DFT results

## fluorine adatom on molybdenum (100)
r2SCAN+rVV10 results
remark: not checked against measurements; the slab's magnetism may be an artefact
adsorption energy from the free atom (negative if bound): -5.530 eV

## Ag_1 on clean TaC(100)
rev-vdW-DF2 results
remark: the same calculation in r2SCAN+rVV10 missed its lab check on metal adatoms
adsorption energy from the free atom (negative if bound): -1.719 eV

## a single Mn adatom on Rh(111) under 3% of biaxial compression
RPBE results
remark: the same calculation in r2SCAN+rVV10 missed its lab check on metal adatoms
adsorption energy from the free atom (negative if bound): -3.016 eV

## nickel adatom on zirconium (0001)
r2SCAN+rVV10 results
remark: this method missed its lab check on metal adatoms; the adatom is metastable, as it's lower once it enters or rearranges the surface; the slab's magnetism may be an artefact
adsorption energy from the free atom (negative if bound): -4.631 eV

## indium adatom on aluminum (100)
DFT (PBEsol) results
remark: the same calculation in r2SCAN+rVV10 missed its lab check on metal adatoms
adsorption energy from the free atom (negative if bound): -2.766 eV

## W monomer on Ru(0001) with a quarter of the first-layer atoms replaced by Ga
r2SCAN+rVV10 results
remark: this method missed its lab check on metal adatoms; the slab's magnetism may be an artefact; the added element's arrangement is assumed
adsorption energy from the free atom (negative if bound): -6.428 eV

## chromium adatom on copper (110)
RPBE results
remark: the same calculation in r2SCAN+rVV10 missed its lab check on metal adatoms
adsorption energy from the free atom (negative if bound): -2.268 eV